First-principles data

r2SCAN meta-GGA predicts that an O atom (bonded to 2 In, 1 Ga and 1 Zn at 1.91 to 2.30 Å) in a-InGaZnO<sub>4</sub> model prepared by cooling at 270 K/ps (melt-quench model no. 1, without defects) (remark: such values missed their lab check; a learned potential made the glass) has a C_Q (e²qQ/h) of ¹⁷O of -2.56 MHz and an asymmetry η<sub>Q</sub> of the quadrupole coupling tensor of 0.28.